| crystal | method | net moment with spins free to turn [μB per formula unit] |
|---|---|---|
| Ni2In-type GeMnNi | r²SCAN, by a search for non-collinear orders | 0.00 |